Simulation summary

Formula & Symmetry & Case & Method & Remark & Result \\
\hline
titanium silicide (TiSi₂) & Cmcm & dissolved Y, rich limits from the elemental reference phases or the onset of spontaneous vacancy formation, neglecting secondary compound phases & r2SCAN & this method missed its lab check; this route is in doubt & activation energy for Ti-vacancy-mediated diffusion at equilibrium under Ti-rich conditions, referenced to the most stable site 8.22 eV; equilibrium Ea for Ti-vacancy-assisted diffusion from the ground-state site, Si-rich 6.81 eV \\
TiB2 & P6/mmm & dissolved Li, rich limits set by the pure elements or spontaneous vacancies, ignoring other compounds & r2SCAN & this method missed its lab check; may not be converged with the cell's size; this route is in doubt & activation energy for Ti-vacancy-mediated diffusion at equilibrium under Ti-rich conditions, referenced to the most stable site 10.62 eV; equilibrium Ea for Ti-vacancy-assisted diffusion from the ground-state site, B-rich 7.26 eV \\
titanium silicide (TiSi) & Pnma & dissolved Y, rich limits from the elemental reference phases or the onset of spontaneous vacancy formation, neglecting secondary compound phases & r2SCAN & this method missed its lab check & activation energy for Ti-vacancy-mediated diffusion at equilibrium under Ti-rich conditions, referenced to the most stable site 6.65 eV; equilibrium Ea for Ti-vacancy-assisted diffusion from the ground-state site, Si-rich 5.04 eV \\
Ru-Ti compound RuTi & Pm3̄m & dissolved Pd, rich limits from the elemental reference phases or the onset of spontaneous vacancy formation, neglecting secondary compound phases & r2SCAN & this method missed its lab check; may not be converged with the cell's size; this route is in doubt & equilibrium Ea for Ti-vacancy-assisted diffusion from the ground-state site, Ru-rich 4.99 eV; activation energy for Ti-vacancy-mediated diffusion at equilibrium under Ti-rich conditions, referenced to the most stable site 9.84 eV \\
Ti2N & P42/mnm & dissolved Bi, rich limits set by the pure elements or spontaneous vacancies, ignoring other compounds & optB86b-vdW on r²SCAN geometries & the same calculation in r2SCAN missed its lab check; this route is in doubt & activation energy for Ti-vacancy-mediated diffusion at equilibrium under Ti-rich conditions, referenced to the most stable site 4.00 eV; equilibrium Ea for Ti-vacancy-assisted diffusion from the ground-state site, N-rich 1.83 eV \\
titanium nitride (TiN) & Fm3̄m & dissolved Cd, rich limits from the elemental reference phases or the onset of spontaneous vacancy formation, neglecting secondary compound phases & optB86b-vdW on r²SCAN geometries & the same calculation in r2SCAN missed its lab check & activation energy for Ti-vacancy-mediated diffusion at equilibrium under Ti-rich conditions, referenced to the most stable site 6.04 eV; equilibrium Ea for N-vacancy-assisted diffusion from the ground-state site, Ti-rich 5.02 eV; equilibrium Ea for Ti-vacancy-assisted diffusion from the ground-state site, N-rich 3.52 eV; activation energy for N-vacancy-mediated diffusion at equilibrium under N-rich conditions, referenced to the most stable site 12.56 eV \\
Ti5Si3 & P63/mcm & dissolved Cd, rich limits set by the pure elements or spontaneous vacancies, ignoring other compounds & optB86b-vdW on r²SCAN geometries & the same calculation in r2SCAN missed its lab check; this route is in doubt & activation energy for Ti-vacancy-mediated diffusion at equilibrium under Ti-rich conditions, referenced to the most stable site 6.28 eV; equilibrium Ea for Ti-vacancy-assisted diffusion from the ground-state site, Si-rich 4.01 eV \\